Computed values

Within transition-state theory on rev-vdW-DF2//r2SCAN+rVV10 (no better than guessing on published processes), the initial uptake of Mo(CO)6 after the inhibitor benzotriazole (100 Pa; a full layer wherever it stays) on clean W(110) vs. a-Si3N4 bearing 4.3 NH2/nm² and 4.3 NH/nm² (precursor supplied at 10 Pa) (remark: this method missed its lab check on sticking probabilities; first steps on ideal surfaces, not a film's selectivity; one patch of a glass that a learned potential made; the limits are for a further step that takes 1 s or no time; the slab has a lower form; this approach missed its lab check on selectivity; uptake on W(110) is rough) is found to have a lower estimate of log10 of the relative uptake rate, W(110) vs. Si3N4, at T = 250 °C of 14.0, a lower estimate of log10 of the relative uptake rate, W(110) vs. Si3N4, at T = 350 °C of 9.3, an upper limit of log10(R_W(110)/R_Si3N4) for uptake at 250 °C of 17.7 and an upper limit of log10(R_W(110)/R_Si3N4) for uptake at 350 °C of 15.3.